| Crystal | Symmetry | Method | Surface energy [J/m²] |
|---|---|---|---|
| ZrBaTe3 (101) surface | Pnma | r²SCAN | 0.31 |